DFT results

According to r2SCAN+rVV10, NiPtCoSi3(11-20) [R3m] (3.7 Å thick) (remark: doubtful: the cells may differ in a second way, such as a distortion that only some of them made, so their differences needn't come from the stated change) has a surface energy of 1.87 J/m2.

According to BEEF-vdW, AgPd4(10-11) [R-3m] (4.8 Å thick) (remark: doubtful: it includes the strain energy of another functional's geometry) has a surface energy of 1.39 J/m2.

At the HSE12s level, IrSc6As2(10-10) [P-62m] (6.3 Å thick) (remark: doubtful: it includes the strain energy of another functional's geometry) shows a surface energy of 0.91 J/m2.

At the r²SCAN level, the (110) surface of CaMoO4 [I41/amd] (7.8 Å film) shows a surface energy of 0.58 J/m2.

According to optPBE-vdW, Ga5Sr(11-20) [P6/mmm] (11.4 Å thick) (remark: doubtful: it includes the strain energy of another functional's geometry) has a surface energy of 0.69 J/m2.

According to WC, Mo3Hf2Si4(1 0 0) [P21/c] (12.5 Å thick) (remark: doubtful: it includes the strain energy of another functional's geometry) has a surface energy of 2.20 J/m2.

At the mBEEF level, MoNb4(1 1 0) [I4/m] (15.4 Å thick) (remark: doubtful: it includes the strain energy of another functional's geometry) shows a surface energy of 2.40 J/m2.

According to MACE-MPA-0 (machine-learned potential), Nb3SiN(1 1 0) [Cmcm] (6.3 Å thick) has a surface energy of 2.08 J/m2.

According to HISS+SOC, NaK2SbO4(1 0 0) [I-4] (15.3 Å thick) (remark: doubtful: it includes the strain energy of another functional's geometry) has a surface energy of 0.33 J/m2.

According to HSE06, the (10-10) surface of LaIrSn [P-62m] (6.4 Å film) (remark: doubtful: it includes the strain energy of another functional's geometry) has a surface energy of 1.12 J/m2.

According to PBEsol, the (100) surface of BaScSn [P4/nmm] (12.4 Å film) has a surface energy of 0.84 J/m2.

According to LDA, GaCd2CuS4(0 1 0) [Cm] (7.8 Å thick) (remark: doubtful: it includes the strain energy of another functional's geometry) has a surface energy of 0.46 J/m2.

According to r²SCAN, Bi2Mn2Ca(0 1 0) [P21/m] (8.1 Å thick) (remark: not the ground state; doubtful: it includes the strain energy of another functional's geometry) has a surface energy of 0.72 J/m2.

At the r²SCAN level, Cr2WV(1 1 0) [Fm-3m] (8.3 Å thick) shows a surface energy of 3.37 J/m2.

According to PET-OMAD-S (machine-learned potential), ZnMgS2(1 1 0) [I-42d] (7.8 Å thick) has a surface energy of 0.55 J/m2.

At the r²SCAN level, Sn2In3RhSr3(10-10) [P-62m] (13.3 Å thick) shows a surface energy of 0.69 J/m2.

According to PBEsol+D3, Al2B2P3As(11-20) [P3m1] (8.8 Å thick) (remark: doubtful: it includes the strain energy of another functional's geometry) has a surface energy of 0.60 J/m2.

At the PBEsol level, the (101) surface of MoCr8 [I4/mmm] (8.1 Å film) shows a surface energy of 3.70 J/m2.

According to HSE06, BiNi2LaAs(1 0 0) [P4/nmm] (6.6 Å thick) (remark: doubtful: it includes the strain energy of another functional's geometry) has a surface energy of 0.93 J/m2.

At the BLYP level, NiLaAs2(1 0 0) [P4/nmm] (5.9 Å thick) (remark: doubtful: it includes the strain energy of another functional's geometry) shows a surface energy of 0.72 J/m2.

According to LDA, Zn5PdPt4(1 1 0) [P4/mmm] (8.0 Å thick) (remark: doubtful: it includes the strain energy of another functional's geometry) has a surface energy of 2.16 J/m2.

According to HSE06, MoTiGe4(1 1 0) [F222] (8.5 Å thick) (remark: doubtful: it includes the strain energy of another functional's geometry) has a surface energy of 1.65 J/m2.

According to HSEsol, Ni2TiHf(11-20) [R-3m] (8.3 Å thick) (remark: doubtful: it includes the strain energy of another functional's geometry) has a surface energy of 2.20 J/m2.

According to r²SCAN, CrMoWC3(11-20) [P3m1] (8.5 Å thick) has a surface energy of 3.59 J/m2.

According to HSE06, W4VSi3(1 0 1) [I4/mcm] (10.7 Å thick) (remark: doubtful: it includes the strain energy of another functional's geometry) has a surface energy of 2.64 J/m2.

At the HSE06 level, Y2TeSe(1 1 0) [P4mm] (5.8 Å thick) (remark: doubtful: it includes the strain energy of another functional's geometry) shows a surface energy of 0.27 J/m2.

At the MACE-MPA-0+D3(BJ) (machine-learned potential) level, the (11-20) surface of Cd3Zn2SSe4 [R3m] (8.3 Å film) shows a surface energy of 0.46 J/m2.

According to BEEF-vdW, GaRh3(3 1 1) [Pm-3m] (11.4 Å thick) (remark: doubtful: it includes the strain energy of another functional's geometry) has a surface energy of 1.76 J/m2.

According to HSE06, the (001) surface of Nb2V2C3 [C2/m] (14.9 Å film) (remark: doubtful: it includes the strain energy of another functional's geometry) has a surface energy of 2.41 J/m2.

At the PET-MAD-S 1.6 (machine-learned potential) level, the (111) surface of Rb2PdF6 [Fm-3m] (4.9 Å film) shows a surface energy of 0.15 J/m2.

At the LAK level, the (110) surface of LiAlTe2 [I-42d] (15.7 Å film) (remark: doubtful: it includes the strain energy of another functional's geometry) shows a surface energy of 0.42 J/m2.

At the LDA+U level, PuCl3(0001) [P63/m] (8.3 Å thick) shows a surface energy of 0.41 J/m2.